Simulation summary

At the r2SCAN+rVV10 level, a P2₁3 OsSi(100)/Pnma SrY₂O₄(001) stack shows a work of separation of 1.67 J m-2, a shortest nearest-neighbor distance across the interface of 1.68 Å and an interfacial dipole energy of 1.40 eV. At the r2SCAN+rVV10 level, a Pm-3m TmMg(111)/Pm-3m CoAl(111) stack, coincidence cell 4 shows a work of separation of 3.84 J m-2, a shortest nearest-neighbor distance across the interface of 2.43 Å and a ΔΦ (film relative to the substrate) of -1.61 eV. According to r2SCAN+rVV10, a P-62m TaN(10-10)/Cm ScAl₃N₄(010) [wurtzite (11-20)] stack (remark: this method failed a lab check: work of separation) has a work of separation of 3.23 J m-2. At the r2SCAN+rVV10 level, an I4/mcm W₅Si₃(110)/Fddd Sc₂Te₃(001) stack (remark: this method failed a lab check: work of separation) shows a work of separation of 1.38 J m-2. At the r2SCAN+rVV10 with HSE06 band edges level, NaCl(110) (rock salt structure) with a Tl(0001) overlayer shows an n-SBH of 2.36 eV. According to r2SCAN+rVV10 with HSE06 band edges, I4/mmm Na₃PaF₈(110) deposited on Cc Cu₂SiS₃(010) has a valence-band edge of the film above that of the substrate of -4.58 eV and a conduction-band edge of the film above that of the substrate of -0.781 eV. Experiment gives the interface of Ge with GaP a valence band offset of 0.8 eV (Ge's edge is the higher, Ge overlayer on f substrate, photoemission) and a conduction band offset of 0.77 eV (GaP's edge is the higher, (110) face, amorphous Ge on GaP(110), photoemission). According to r2SCAN+rVV10 with HSE06 band edges, F-43m GaP(110) deposited on Fd-3m Ge(110), coincidence cell 3 has a valence-band edge of the film above that of the substrate of -1.12 eV and a conduction-band edge of the film above that of the substrate of 0.423 eV. According to HSE06 hybrid DFT, Ba3Sn2P4 in P21/c has a computed band gap of 1.34 eV. According to r2SCAN+rVV10, a P4/mmm SrNb₄O₆(001)/Fm-3m Cu(100) stack, coincidence cell 3 has a work of separation of 1.37 J m-2, a shortest nearest-neighbor distance across the interface of 2.87 Å and a ΔΦ (film relative to the substrate) of -2.39 eV. At the r2SCAN+rVV10 level, the MoₓW₁₋ₓSe₂ (x = 0.25)/WSTe vdW heterojunction shows an interlayer binding energy of 18.3 meV/Å^2, an interlayer distance of 3.74 Å and an interface dipole potential step of 0.111 eV. At the r2SCAN+rVV10 with HSE06 band edges level, Pnma GeS(001) on Cmc21 BaZnF4(010) shows a valence-band edge of the film above that of the substrate of 4.17 eV and a conduction-band edge of the film above that of the substrate of -1.31 eV. At the r2SCAN+rVV10 level, P-62m TaN(10-10) on P-4m2 AlGaAs2(112) [zincblende (110)] shows a shortest nearest-neighbor distance across the interface of 1.89 Å and an interfacial dipole energy of 0.149 eV.